Calculated properties

compound, symmetry, case, functional, result
Mn2FeAs, "F-43m, no. 216", -, PBEsol+SOC, computed band gap E_g 0.00 eV
LiNbO3-type MgSnO3, -, "(11-20) face, d_slab = 5.3 Å", HSEsol, electron affinity (EA) 4.52 eV
SbSe2, "P-3m1, no. 164", "2D slab, 3L", r2SCAN+D3(BJ), mean nearest-neighbour distance 2.770 angstrom; thickness d from the bottommost to the topmost atom 15.83 angstrom; average spacing between adjacent layers 6.252 angstrom
Fe2Co, "I4/mmm, no. 139", "neutral Co on the Fe site (CoFe), supercell size: 27 atoms", GGA-PBEsol, density of states within about 0.4 eV of the Fermi energy 0.733 states/eV per atom; spin polarization near the Fermi level -38.98 %; net spin magnetic moment per cell 61.25 Bohr magnetons; largest local magnetic moment (spin contribution) 2.641 Bohr magnetons